First-principles data

formula, space group, case, theory, "d_min(B–P), q = 0 [Å]", "distance of the B atom from the lattice site, charge 0 [Å]"
ordered Ga0.25Al0.75P, P-43m, "B(Ga), alloy with an ordered atomic arrangement", r2SCAN meta-GGA, 2.07, 0.01